DFT results

HfTi₂Pt₉ in P4/mmm by DFT-r2SCAN -> plasma frequency 1.99 eV, rms Fermi velocity 3.98 ×10⁵ m/s, resistivity times mean free path 60.2 ×10⁻¹⁶ Ω m², lowest plasma frequency 1.69 eV, highest plasma frequency 2.13 eV, resistivity times mean free path along best axis 58.3 ×10⁻¹⁶ Ω m²